Task: estimate the DFT (PBEsol) result for SnPb2SSeTe in Amm2.
Answer: maximum phonon frequency at Γ (simulation cell) 179.2 cm-1 and hole effective mass (harmonic mean over directions) 0.438 m_e

Q: What does r2SCAN meta-GGA give for Pd7Ga in Fm-3m?
A: The density is 11.45 g cm⁻³, the mean distance to the closest neighbouring atom is 2.754 Å, the lattice constant a is 7.790 Å and the average Ga-site bond length (12 nearest neighbors) is 2.754 Å.

Q: What does HSE06 hybrid DFT give for LaPdCuZn in R3m ((11-20) in-plane biaxial strain of -3.6%) (remark: without LO-TO splitting)?
A: The top zone-centre optical mode is 208 cm-1.

Task: estimate the BEEF-vdW result for MgZnSi in F-43m.
Answer: electronic DOS in a window of about ±0.4 eV centered on the Fermi energy 0.113 states/eV per atom and maximum phonon frequency at Γ (simulation cell) 312.7 cm-1

Task: estimate the DFT (PBEsol) result for VSn in I4/mmm.
Answer: room-temperature resistivity 42.5 uOhm cm

Q: What does BEEF-vdW give for Mg4SnSe2Te3 in R3m (remark: without LO-TO splitting)?
A: The top zone-centre optical mode is 279 cm-1.

Task: estimate the HSE06 hybrid DFT result for WPtAu in I4mm.
Answer: mean atomic volume 15.9 Å^3/atom

Q: What does DFT (PBEsol) give for CdPbSnSe2Te in Imm2 (remark: doubtful: it relaxed to a cell whose proportions differ from the given one's by over 8%)?
A: The mean atomic volume is 27.3 Å^3/atom.

Q: What does DFT-LDA give for Li2CdZnSb2 in R3m?
A: The C33 is 95.40 GPa, the C44 is 23.45 GPa, the Poisson's ratio from the Hill-averaged bulk and shear moduli is 0.271, the longitudinal wave velocity of the polycrystalline aggregate is 3.954 km/s, the transverse sound velocity v_t of the polycrystalline aggregate is 2.218 km/s and the θ_D^el is 262.3 K.

Task: estimate the DFT (PBEsol) result for CaMg2N2O8 in P-3.
Answer: theoretical VBM–CBM gap 4.91 eV

Task: estimate the HSE06 hybrid DFT result for BaCd2O3 in P-3m1.
Answer: theoretical smallest direct gap 2.152 eV

Q: What does DFT-LDA give for γ-Ge3N4?
A: The theoretical smallest direct gap is 2.149 eV.